gaseous YCp2(SH), name: bis(cyclopentadienyl)(sulfanyl)yttrium by ωB97X-D3(BJ) -> shortest Y-C distance (center to ligand) 2.591 Å, longest Y-C distance (center to ligand) 2.608 Å, Y-S distance 2.575 Å, Cp-Y-Cp angle 135 degrees, smallest Cp-Y-S angle 109 degrees, largest Cp-Y-S angle 116 degrees